Calculated properties

When a ruthenium-on-sulfur substitution (RuS) (site 2 of 3) in HfS$_{3}$ (space group P2$_{1}$/m) (16.7% Ru-doped) is calculated with r2SCAN+SOC (remark: doubtful: the moment doesn't fit the electron count, so bands are partly filled on this k-mesh), the calculated HOMO-LUMO energy gap ΔE$_{HL}$ is 0.000 eV.

When a neutral Zr vacancy in Zr2TiGeO8 (space group C2/m) (36-atom cell) is calculated with r2SCAN+rVV10, the calculated HOMO-LUMO energy gap ΔE$_{HL}$ is 0.424 eV.